crystal  symmetry  functional  remark  energy of formation [eV/atom]
VSCl  No. 12  r2SCAN  doubtful: it includes the strain energy of another functional's geometry  -1.3